We ran GGA-PBEsol on the magnesium cadmium zinc telluride MgCd2ZnTe4 (R3m, No. 160) (-1.5% biaxial strain in the (0001) plane) and found that its atomic volume is 31.8 Å3/atom.

We ran GGA-PBEsol on the calcium tin fluoride Ca3SnF2 (Cmcm, No. 63) (at 2 GPa) and found that its atomic volume is 21.5 Å3/atom.